{"formula": "tetragonal NbGeSb", "sg": "P4/nmm, #129", "xc": "DFT-r2SCAN", "signed spin polarisation of the current (majority +, minority −) [%]": 0.0, "ω_p,min over all directions [eV]": 2.01, "plasma frequency maximized over polarization directions [eV]": 2.24, "resistivity × mean free path (ρλ) [10⁻¹⁶ Ω m²]": 45.9, "product of bulk resistivity and mean free path along the most favourable axis [10⁻¹⁶ Ω m²]": 41.4, "product of bulk resistivity and mean free path along the least favourable axis [10⁻¹⁶ Ω m²]": 58.8}
{"formula": "hexagonal Hf4Al3 intermetallic", "sg": "P6/mmm, #191", "xc": "phonons alone in r2SCAN, at 300 K", "electronic mean free path ℓ at T = 300 K calculated with r²SCAN [nm]": 12.1}
{"formula": "orthorhombic AuTe2Cl", "sg": "Cmcm, #63", "xc": "r2SCAN+rVV10", "formation energy per atom [eV/atom]": -0.3}
{"formula": "orthorhombic barium chromium selenide (BaCrSe2)", "sg": "Cmcm, #63", "xc": "DFT-r2SCAN", "highest hole effective mass in any crystal direction [m0]": 5.66, "separation ΔE between the top valence band and the next lower band at the hole band edge [eV]": 0.06, "minimum interband spacing to the next-higher band over near-edge electron states [eV]": 0.23, "minimum VB1–VB2 splitting over states near the VBM [eV]": 0.00}